| Crystal | Space group | Theory | Result |
|---|---|---|---|
| InAl3NAs3 | P3m1 | GGA-PBEsol | theoretical band gap 0.00 eV |
| TiNbCuAl5 | P4/mmm, tetragonal | PET-OMat-S (machine-learned potential) | shear modulus (Hill average) 69.24 GPa; Young's modulus (Hill average) 173.2 GPa; elastic constant C11 181.9 GPa; elastic constant C12 115.6 GPa; elastic constant C13 63.56 GPa; elastic constant C33 197.8 GPa |